Calculated properties

Calculations on an O atom (bonded to 3 In, 1 Ga and 1 Zn; to 2 In, 1 Ga and 1 Zn without the defect; 3.11 Å from the defect) at an O vacancy holding two H (charge 0; as two H on metals; the missing O was bonded to 1 In, 1 Ga and 2 Zn; nearest metals Ga at 1.9 Å, Zn at 2.1 Å, Zn at 3.1 Å, In at 3.3 Å and In at 3.4 Å) in InGaZnO4 quenched into the amorphous state at 270 K ps⁻¹ with LAK on r2SCAN geometries (remark: such values missed their lab check; a learned potential made the glass; includes a lasting rearrangement of the glass; the sign means little, as η is near 1) yield a ¹⁷O QCC (C_Q) of 1.26 MHz.